Calculated properties

With WC, we obtain for tetragonal Au2Mn (space group I4/mmm) a volume of 16 Å³/atom.
Calculations on rhombohedral Al3Ga2In2N7 (space group R3m) with PET-OMat-S (machine-learned potential) yield a volume of 12 Å³/atom.